{"compound": "gallium aluminum oxide (Ga2Al4O9)", "space_group": "C2/m", "method": "r2SCAN", "volume [Å³/atom]": 9.7}
{"compound": "TiV2O4", "space_group": "Imma", "system": "start: r²SCAN+U", "method": "DFT (r2SCAN+U)", "band gap of the r2SCAN+U run from which G0W0 starts [eV]": 0.80}
{"compound": "VFeCoGa", "space_group": "F-43m", "method": "r2SCAN+DMFT at 600 K with a fixed double counting", "magnetic ions' share of the states at the poorer edge of the gap by DMFT, taken as 0 if there is no gap or a wide band sets it [%]": 0.00, "mean lasting moment of the Fe atoms by DMFT [μB]": 0.62}
{"compound": "cobalt aluminum silicide (Co3Al3Si4)", "space_group": "Im-3m", "method": "r2SCAN", "magnetic moment [μB/atom]": 0.00}
{"compound": "intermetallic Zr3Mn2Ga6", "space_group": "Pmmn", "method": "r2SCAN", "bulk modulus [GPa]": 103}
{"compound": "manganese tin fluoride (MnSnF4)", "space_group": "Cmc21", "system": "(021) surface plane", "method": "r2SCAN+U", "remark": "may be polar", "surface energy [J/m2]": 0.47}
{"compound": "half-Heusler ZrPdPb", "space_group": "F-43m", "method": "r2SCAN", "bulk modulus [GPa]": 119}
{"compound": "copper niobium oxide (Cu3NbO4)", "space_group": "I-42m", "method": "r2SCAN", "mean voltage with Li down to 0.05 V [V]": 1.21, "capacity for Li down to 0.05 V [mAh/g]": 733, "change of volume with Li down to 0.05 V [%]": 75}